Calculations on Mg3CdO4 (magnesium cadmium oxide) in Cm, no. 8 with PBEsol yield a mean distance from the Cd site to its 5 nearest neighbours of 2.197 Å.